DFT results

Compound, Symmetry, System, Method, Remark, Result
CaGe2P2, R-3m, "Sb substituting for Ge, 1 in 14", rev-vdW-DF2, doubtful: it includes the strain energy of another functional's geometry, substitution energy 0.90 eV
PdNi5, P-3m1, -, SevenNet-l3i5 (machine-learned potential), -, formation energy 0.05 eV/atom
Sn₂Y₂La₂O, I4/mmm, -, vdW-DF-C09, -, DOS near EF (about ±0.4 eV) 0.802 states/eV per atom
InGa3N3As, Cm, "(010) surface, 5.2 Å film", r2SCAN+D4, -, E_vac − E_CBM 4.58 eV
BiAsSe, Pnma, -, r2SCAN+D3(BJ)-ATM+SOC, doubtful: the gap is so narrow that the bands may be crossed or inverted, calculated min. direct gap 0.338 eV
Sn2Ge3Te5, Cm, "(010) surface, 8.5 Å film", PET-MAD-S 1.6 (machine-learned potential), -, γ_surf 0.24 J m⁻²
AlAuNb, P6₃/mmc, "neutral Va_{Nb} center, pure-element reservoirs, 36-atom supercell", DFT-PBEsol, -, energy of formation 1.05 eV
NiCuIn4, -, "(101) film, about 7 Å thick ({111} on the underlying cubic axes), with Au for the outermost In", DFT (r2SCAN), -, DOS near EF (about ±0.2 eV) 0.399 states/eV per atom
Ga₈Al₄As₂BiSb₉, Cm, widely separated impurity pair, SCAN+rVV10, -, calculated energy of the lowest unoccupied state relative to the highest occupied state 0.000 eV
ordered In₀.₅Al₀.₅N, Pmn2₁, "neutral Va_{N} center (site 3 of 4), pure-element reservoirs, 32-atom supercell", MACE-MPA-0+D3(BJ) (machine-learned potential), -, energy of formation 4.11 eV
GeSb₄Se₄, P3̄m1, "Al_{Ge} center, 14.3% Al doping", hybrid DFT (HSE06), -, calculated energy of the lowest unoccupied state relative to the highest occupied state 0.000 eV
A15 Mo3Pt, Pm-3n, "Ag substituting for Pt, 1 in 8", hybrid DFT (HSE06), -, substitution energy 2.23 eV